First-principles data

Task: estimate the r2SCAN result for Ca4LaBiTe4 in I4/m.
Answer: theoretical band gap 0.89 eV

Q: What does HSE06 give for La2BeGeO6 in Fm-3m?
A: The theoretical band gap is 5.03 eV.

Q: What does r2SCAN give for Sr2IrO4 in Cmce (remark: without spin-orbit coupling)?
A: The theoretical band gap is 0.14 eV.
In experiments on Sr2IrO4 (I41/acd), the optical gap is 0.3 eV (298 K, approximate value, optical conductivity).

Q: What does HSE06+D3 give for TiCl2 in P31m (spin polarisation off)?
A: The theoretical band gap is 1.59 eV.

Task: estimate the HSE06 result for Cu9Cd3SnSb3Se13 in R3.
Answer: theoretical band gap 1.76 eV

Task: estimate the r2SCAN result for MgGa6Al5Nb3O24 in Cm.
Answer: theoretical band gap 1.26 eV

Q: What does DD-r2SCANH with spin-orbit coupling give for CuGaSi2P4 in I-42m?
A: The theoretical band gap is 1.08 eV.

Task: estimate the r2SCANh result for ZnGa2SnN4 in Pc.
Answer: theoretical band gap 2.04 eV

Q: What does r2SCAN+rVV10 give for W2Ga4Ge in P4/mbm?
A: The theoretical band gap is 0.00 eV.

Task: estimate the HSE06 result for ScSeBr in Pmmn.
Answer: theoretical band gap 2.37 eV

Task: estimate the r2SCAN result for AuZn2 in P-62m.
Answer: theoretical band gap 0.00 eV

Q: What does HSE06+D3 give for GaSeBr in Pnnm?
A: The theoretical band gap is 3.22 eV.

Q: What does r2SCAN give for CoNi2Be3 in P-3m1?
A: The theoretical band gap is 0.00 eV.

Task: estimate the HSE06 result for K7Cu5Si5H10 in P321.
Answer: theoretical band gap 2.19 eV

Q: What does HSE06+D3 give for chalcopyrite MgSnSb2?
A: The theoretical band gap is 1.25 eV.

Task: estimate the HSE06 result for MgIn2SnAs4 in I-42m.
Answer: theoretical band gap 0.92 eV

Task: estimate the HSE06 result for Ge3TeSe2 in P3m1.
Answer: theoretical band gap 0.69 eV

Task: estimate the HSE06 result for Ba2ZnN2 in I4/mmm.
Answer: theoretical band gap 1.28 eV

Task: estimate the r2SCAN result for W3Mn in Fm-3m.
Answer: theoretical band gap 0.00 eV

Task: estimate the HSE06 result for NaSbSeS in Cc.
Answer: theoretical band gap 1.66 eV

Task: estimate the HSE06 result for ZnSiAs2 in P-4m2.
Answer: theoretical band gap 0.82 eV
Experiment gives ZnSiAs2 (chalcopyrite, I-42d) a band gap of 1.7 eV (298 K).

Q: What does HSE06 give for ZnGeTeO6 in P312?
A: The theoretical band gap is 3.97 eV.

Task: estimate the HSE06 result for Sr2FeCrAsO3 in P4/nmm.
Answer: theoretical band gap 1.19 eV

Task: estimate the TASK result for PdSnS4 in R-3m.
Answer: theoretical band gap 1.23 eV

Q: What does HSE06+D3 give for ordered ZnGe0.5Si0.5As2 in I-42m?
A: The theoretical band gap is 0.54 eV.

Task: estimate the HSE06 result for GeO(SeO3) in Pnma.
Answer: theoretical band gap 4.40 eV

Task: estimate the r2SCAN result for Ca2CrRe2O12 in C2/c.
Answer: theoretical band gap 3.06 eV

Q: What does r2SCAN give for Sc5Zr4TiCo5Ni5As10 in R3m?
A: The theoretical band gap is 1.06 eV.

Task: estimate the HSE06 result for CaPo in P63/mmc.
Answer: theoretical band gap 2.12 eV

Task: estimate the r2SCAN+rVV10 result for NaTlGa2Te3 in C2/m.
Answer: theoretical band gap 1.16 eV

Task: estimate the r2SCAN+rVV10 result for RbK2CoV2O8 in P-3m1 (spin polarisation off).
Answer: theoretical band gap 1.92 eV

Task: estimate the r2SCANh result for Ni3MnO6 in R3.
Answer: theoretical band gap 1.93 eV